r²SCAN+D3(BJ) run on intermetallic Pd2CuIn (#187) finished: theoretical band gap = 0.00 eV